First-principles data

We ran r2SCAN+rVV10 on the (111) TiSi2-type TiGe2 surface and found that its surface energy is 1.50 J/m².
We ran r2SCAN+rVV10 on the (103) surface of Sm2BiO2 in I4/mmm and found that its surface energy is 0.99 J/m².
When the (01-12) surface of Nb3W5 in R-3m is calculated with r2SCAN, the surface energy is 3.05 J/m².
We ran r2SCAN on the (210) Li2AgSn surface in F-43m and found that its surface energy is 0.87 J/m².
When the (231) surface of La9In4 in I4/m is calculated with r2SCAN, the surface energy is 0.87 J/m².
When the (10-1) Hf4Co2In5 surface in P2/m is calculated with r2SCAN, the surface energy is 1.14 J/m².
We ran r2SCAN on the (20-1) surface of Co4OsAl in C2/m and found that its surface energy is 2.37 J/m².
We ran r2SCAN+rVV10 on the (10-12) LaAl2Ge2 surface in P-3m1 and found that its surface energy is 0.92 J/m².